Simulation summary

When Hg$_{2}$SnZnPb$_{4}$Te$_{8}$ (C2/m, #12) is calculated with r²SCAN (remark: doubtful: the cell and its end members may not have kept one structure), the energy of mixing from Pb2SnHgTe4 and Pb2ZnHgTe4 in the P2/m structure is 4.335 meV/atom.